First-principles data

Q: What does PET-OMat-S (machine-learned potential) give for a neutral Zr-on-Nb antisite defect in MoNbZr$_{2}$C$_{4}$ (space group C2/m) (32 atoms per supercell, pure elements as reference)?
A: The defect formation energy is -0.56 eV.